Simulation summary

AgScSe2 (space group P-3m1, trigonal) (temperature: 300, carriers: holes, doping: 19) was studied in r²SCAN, where its AMSET hole mobility along the second-best axis at 300 K equals 114 cm2/V·s, its fraction of hole scattering due to polar phonons in the pure crystal at 300 K equals 98 %, its 1/τ_POP (holes, pure crystal, 300 K) equals 54.7 per ps, its hole mobility at p = 10¹⁹ cm⁻³ and 300 K (AMSET) equals 66 cm2/V·s, its AMSET electrical conductivity at 300 K for a hole concentration of 10¹⁹ cm⁻³ equals 106 S/cm and its doping-optimised p-type AMSET power factor along the most favourable axis at 300 K equals 3.3 μW/(cm K²).
Be3MgTe4 (space group Pm, monoclinic) (temperature: 300, carriers: holes, doping: 19) was studied in r²SCAN, where its AMSET hole mobility along the second-best axis at 300 K equals 182 cm2/V·s, its fraction of hole scattering due to polar phonons in the pure crystal at 300 K equals 94 %, its 1/τ_POP (holes, pure crystal, 300 K) equals 19.0 per ps, its hole mobility at p = 10¹⁹ cm⁻³ and 300 K (AMSET) equals 87 cm2/V·s, its AMSET electrical conductivity at 300 K for a hole concentration of 10¹⁹ cm⁻³ equals 139 S/cm and its doping-optimised p-type AMSET power factor along the most favourable axis at 300 K equals 16.1 μW/(cm K²).